Simulation summary

DFT-r2SCAN predicts that monoclinic Li5PaO5 (space group C2/m, no. 12) has a ρ_calc of 4.54 g/cm^3, a formation energy with respect to competing phases of 19 meV per atom and a cohesive energy of 5.22 eV/atom. r2SCAN+rVV10 predicts that tetragonal PbTeCl4 (space group I4/m, no. 87) has a ρ_calc of 4.51 g/cm^3, a formation energy with respect to competing phases of 166 meV per atom and a cohesive energy of 2.71 eV/atom. r2SCAN+rVV10 gives hexagonal La2Os2I (space group P63/mmc, no. 194) a ρ_calc of 9.11 g/cm^3, a formation energy with respect to competing phases of -40 meV per atom, a cohesive energy of 6.08 eV/atom and an electronic density of states at the Fermi level N(EF) of 1.10 per eV per atom. r2SCAN+rVV10 predicts that monoclinic CH3NH3SnI3 (space group Pm, no. 6) has a ρ_calc of 3.69 g/cm^3, a formation energy with respect to competing phases of 41 meV per atom and a cohesive energy of 3.25 eV/atom. r2SCAN+rVV10 predicts that triclinic SiP2OF2 (space group P1, no. 1) has a ρ_calc of 2.23 g/cm^3 and a cohesive energy of 4.91 eV/atom. DFT-PBEsol gives tetragonal Ti2NbSi (space group I-4, no. 82) a ρ_calc of 5.62 g/cm^3 and an electronic density of states at the Fermi level N(EF) of 0.71 per eV per atom. DFT-PBEsol gives SrIn3Pb (space group I-4m2) a ρ_calc of 7.01 g/cm^3 and an electronic density of states at the Fermi level N(EF) of 0.35 per eV per atom. DFT-r2SCAN gives trigonal BaCa2P2 (space group P-3m1, no. 164) a ρ_calc of 3.00 g/cm^3, a formation energy with respect to competing phases of -39 meV per atom and a cohesive energy of 3.95 eV/atom. r2SCAN+rVV10 predicts that Cu2WS4 (space group P-42m) has a ρ_calc of 4.85 g/cm^3, a formation energy with respect to competing phases of 46 meV per atom and a cohesive energy of 4.65 eV/atom. DFT-r2SCAN gives huntite-type yttrium gallium borate a ρ_calc of 4.61 g/cm^3, a formation energy with respect to competing phases of 4 meV per atom and a cohesive energy of 6.14 eV/atom. DFT-r2SCAN predicts that kieserite-type MgSeO4·H2O has a ρ_calc of 3.18 g/cm^3, a formation energy with respect to competing phases of -22 meV per atom and a cohesive energy of 3.99 eV/atom. DFT-r2SCAN gives cubic barium disilicide (space group P4332, no. 212) a ρ_calc of 4.20 g/cm^3, a formation energy with respect to competing phases of 21 meV per atom and a cohesive energy of 4.23 eV/atom. Measurements on BaSi2 (orthorhombic BaSi2 type, Pnma) find a density of 3.54 g/cm³. r2SCAN+D4 predicts that tetragonal LaSbTe4 (space group P4mm, no. 99) has a ρ_calc of 6.68 g/cm^3, a formation energy with respect to competing phases of 56 meV per atom and an electronic density of states at the Fermi level N(EF) of 0.30 per eV per atom. DFT-r2SCAN gives monoclinic CsNb(PO4)2 (space group C2/m, no. 12) a ρ_calc of 3.40 g/cm^3, a formation energy with respect to competing phases of -23 meV per atom and a cohesive energy of 5.67 eV/atom. r2SCAN+D3 predicts that rhombohedral TaAs2S2 (space group R3m, no. 160) has a ρ_calc of 6.38 g/cm^3, a formation energy with respect to competing phases of 24 meV per atom and an electronic density of states at the Fermi level N(EF) of 0.49 per eV per atom. r2SCAN+rVV10 gives cubic Hg4SbTe3 (space group P-43m, no. 215) a ρ_calc of 7.91 g/cm^3, a formation energy with respect to competing phases of 79 meV per atom, a cohesive energy of 1.68 eV/atom and an electronic density of states at the Fermi level N(EF) of 0.42 per eV per atom.